formula; system; method; remark; ΔE vs. polar Pca21 film [meV per formula unit]
ZrO₂, polar orthorhombic phase (Pca21); lattice-matched to the polar phase's (001) plane under -2% biaxial strain, in its own preferred orientation by energy; r2SCAN; not checked against measurements; -21.9
Ba-doped tetragonal (P42/nmc) HfO₂ with Ba on 3.12% of cation sites and compensating vacancies on 1.56% of O sites; +3% biaxial strain relative to the polar phase's (111) plane, lowest-energy orientation for this phase, one Hf₃₁BaO₆₃ SQS cell; r2SCAN; "the same calculation in r2SCAN+rVV10 missed its lab check; the tetragonal cell is distorted, and is tetragonal only on average"; 14.7
ZrO₂:Ba (3.12 cat%) in the monoclinic P21/c phase with compensating V_O on 1.56% of sites; -2% biaxial strain relative to the polar phase's (001) plane, lowest-energy orientation for this phase, one Zr₃₁BaO₆₃ SQS cell; HSE06 on r²SCAN+rVV10 geometries; not checked against measurements; -33.7
antipolar o-HfO₂ (Pbca); lattice-matched to the polar phase's (011) plane under -1% biaxial strain, in its own preferred orientation by energy; r2SCAN; not checked against measurements; -19.2
Ti-doped tetragonal Hf₀.₅Zr₀.₅O₂ (P42/nmc) with 6.25% of the cation sites substituted; +2% biaxial strain relative to the polar phase's (111) plane, lowest-energy orientation for this phase, one Hf₁₅Zr₁₅Ti₂O₆₄ SQS cell; LDA; "the same calculation in r2SCAN+rVV10 missed its lab check; the tetragonal cell is distorted, and is tetragonal only on average"; 12.6
Hf₀.₅Zr₀.₅O₂:La (6.25 cat%) in the monoclinic P21/c phase with compensating V_O on 1.56% of sites; -3% biaxial strain relative to the polar phase's (001) plane, lowest-energy orientation for this phase, one Hf₁₅Zr₁₅La₂O₆₃ SQS cell; r²SCAN+rVV10; not checked against measurements; -1.9
antipolar orthorhombic (Pbca) HfO2 with Al on 6.25% of the cation sites and compensating vacancies on 1.56% of the O sites; clamped to the polar phase's (111) plane at 0% biaxial strain, in its own lowest orientation, one quasi-random Hf30Al2O63 cell; LDA; not checked against measurements; -3.7
Sr-doped antipolar orthorhombic Pbca HfO₂ with 3.12% Sr on the cation sites and 1.56% charge-compensating O vacancies on the O sites; +3% biaxial strain relative to the polar phase's (111) plane, lowest-energy orientation for this phase, one Hf₃₁SrO₆₃ SQS cell; r²SCAN+rVV10; not checked against measurements; -3.4
ZrO₂ with the monoclinic P21/c structure and 6.25% cationic substitution by Ge; -2% biaxial strain relative to the polar phase's (001) plane, lowest-energy orientation for this phase, one Zr₃₀Ge₂O₆₄ SQS cell; PBEsol; not checked against measurements; -44.5
antipolar orthorhombic (Pbca) Hf0.5Zr0.5O2 with Gd on 6.25% of the cation sites and compensating vacancies on 1.56% of the O sites; clamped to the polar phase's (001) plane at +1% biaxial strain, in its own lowest orientation, one quasi-random Hf15Zr15Gd2O63 cell; PBEsol; not checked against measurements; -12.9
Ti-doped tetragonal ZrO₂ (P42/nmc) with 6.25% of the cation sites substituted; +1% biaxial strain relative to the polar phase's (001) plane, lowest-energy orientation for this phase, one Zr₃₀Ti₂O₆₄ SQS cell; LDA; "the same calculation in r2SCAN+rVV10 missed its lab check; the tetragonal cell is distorted, and is tetragonal only on average"; 19.2
Ce-doped tetragonal Hf₀.₅Zr₀.₅O₂ (P42/nmc) with 6.25% of the cation sites substituted; +1% biaxial strain relative to the polar phase's (111) plane, lowest-energy orientation for this phase, one Hf₁₅Zr₁₅Ce₂O₆₄ SQS cell; PBEsol; the same calculation in r2SCAN+rVV10 missed its lab check; 35.7
polar orthorhombic (Pca21) Hf0.5Zr0.5O2; clamped to the polar phase's (111) plane at -2% biaxial strain, in its own lowest orientation, one quasi-random Hf16Zr16O64 cell; PBEsol; not checked against measurements; -0.4
Y-doped antipolar orthorhombic Pbca ZrO₂ with 6.25% Y on the cation sites and 1.56% charge-compensating O vacancies on the O sites; +3% biaxial strain relative to the polar phase's (001) plane, lowest-energy orientation for this phase, one Zr₃₀Y₂O₆₃ SQS cell; HSE06 on r²SCAN+rVV10 geometries; not checked against measurements; -8.7
Hf₀.₅Zr₀.₅O₂:Sc (6.25 cat%) in the monoclinic P21/c phase with compensating V_O on 1.56% of sites; -3% biaxial strain relative to the polar phase's (001) plane, lowest-energy orientation for this phase, one Hf₁₅Zr₁₅Sc₂O₆₃ SQS cell; r²SCAN+rVV10; not checked against measurements; -28.6
polar Pca2₁ phase of ZrO₂ with 6.25 cat.% Ce; +2% biaxial strain relative to the polar phase's (111) plane, lowest-energy orientation for this phase, one Zr₃₀Ce₂O₆₄ SQS cell; PBEsol; not checked against measurements; 0.0
Hf₀.₅Zr₀.₅O₂:Ga (Pca2₁, 6.25% cation-site substitution, 1.56% of O sites vacant for charge balance); +2% biaxial strain relative to the polar phase's (111) plane, lowest-energy orientation for this phase, one Hf₁₅Zr₁₅Ga₂O₆₃ SQS cell; HSE06 on r²SCAN+rVV10 geometries; not checked against measurements; 0.0
Mg-doped antipolar orthorhombic Pbca HfO₂ with 3.12% Mg on the cation sites and 1.56% charge-compensating O vacancies on the O sites; -1% biaxial strain relative to the polar phase's (111) plane, lowest-energy orientation for this phase, one Hf₃₁MgO₆₃ SQS cell; HSE06 on r²SCAN+rVV10 geometries; not checked against measurements; -14.8
Y-doped tetragonal (P42/nmc) Hf₀.₅Zr₀.₅O₂ with Y on 6.25% of cation sites and compensating vacancies on 1.56% of O sites; +2% biaxial strain relative to the polar phase's (111) plane, lowest-energy orientation for this phase, one Hf₁₅Zr₁₅Y₂O₆₃ SQS cell; r²SCAN+rVV10; "this method missed its lab check; the tetragonal cell is distorted, and is tetragonal only on average"; 6.0
Sr-doped antipolar orthorhombic Pbca ZrO₂ with 3.12% Sr on the cation sites and 1.56% charge-compensating O vacancies on the O sites; -3% biaxial strain relative to the polar phase's (001) plane, lowest-energy orientation for this phase, one Zr₃₁SrO₆₃ SQS cell; r2SCAN; not checked against measurements; -78.9
Ca-doped tetragonal (P42/nmc) HfO₂ with Ca on 3.12% of cation sites and compensating vacancies on 1.56% of O sites; +1% biaxial strain relative to the polar phase's (111) plane, lowest-energy orientation for this phase, one Hf₃₁CaO₆₃ SQS cell; PBEsol; "the same calculation in r2SCAN+rVV10 missed its lab check; the tetragonal cell is distorted, and is tetragonal only on average"; 39.9
ZrO₂:Ca (3.12 cat%) in the monoclinic P21/c phase with compensating V_O on 1.56% of sites; 0% biaxial strain relative to the polar phase's (001) plane, lowest-energy orientation for this phase, one Zr₃₁CaO₆₃ SQS cell; PBEsol; not checked against measurements; -40.7
Al-doped tetragonal (P42/nmc) Hf₀.₅Zr₀.₅O₂ with Al on 6.25% of cation sites and compensating vacancies on 1.56% of O sites; 0% biaxial strain relative to the polar phase's (001) plane, lowest-energy orientation for this phase, one Hf₁₅Zr₁₅Al₂O₆₃ SQS cell; LDA; "the same calculation in r2SCAN+rVV10 missed its lab check; the tetragonal cell is distorted, and is tetragonal only on average"; 9.5
Ce-doped tetragonal HfO₂ (P42/nmc) with 6.25% of the cation sites substituted; +3% biaxial strain relative to the polar phase's (111) plane, lowest-energy orientation for this phase, one Hf₃₀Ce₂O₆₄ SQS cell; LDA; "the same calculation in r2SCAN+rVV10 missed its lab check; the tetragonal cell is distorted, and is tetragonal only on average"; -2.1
Hf₀.₅Zr₀.₅O₂ with the monoclinic P21/c structure and 6.25% cationic substitution by Ge; 0% biaxial strain relative to the polar phase's (111) plane, lowest-energy orientation for this phase, one Hf₁₅Zr₁₅Ge₂O₆₄ SQS cell; LDA; "not checked against measurements; the monoclinic phase is strongly distorted"; 28.6
Hf₀.₅Zr₀.₅O₂:Mg (3.12 cat%) in the monoclinic P21/c phase with compensating V_O on 1.56% of sites; +2% biaxial strain relative to the polar phase's (001) plane, lowest-energy orientation for this phase, one Zr₁₆Hf₁₅MgO₆₃ SQS cell; r²SCAN+rVV10; not checked against measurements; -69.4
antipolar orthorhombic (Pbca) ZrO2 with Gd on 6.25% of the cation sites and compensating vacancies on 1.56% of the O sites; clamped to the polar phase's (111) plane at +2% biaxial strain, in its own lowest orientation, one quasi-random Zr30Gd2O63 cell; HSE06 on r²SCAN+rVV10 geometries; not checked against measurements; 2.4
Si-doped tetragonal Hf₀.₅Zr₀.₅O₂ (P42/nmc) with 6.25% of the cation sites substituted; -1% biaxial strain relative to the polar phase's (111) plane, lowest-energy orientation for this phase, one Hf₁₅Zr₁₅Si₂O₆₄ SQS cell; LDA; "the same calculation in r2SCAN+rVV10 missed its lab check; the tetragonal cell is distorted, and is tetragonal only on average"; -38.8